r2SCAN predicts that ThMnCoGe2 (I4/mmm) has a computed band gap of 0.00 eV.
derived from the RPA on formation and cohesion (on PBEsol's orbitals) gives hexagonal SrZnSi₂N₄ (P6̄2c) a formation energy per N atom by the RPA of -2.12 eV.